Calculated properties

[r2SCAN] Ce4Co2Sn5 (C2/m): states at Fermi level with spin-orbit coupling = 0.56 per eV per atom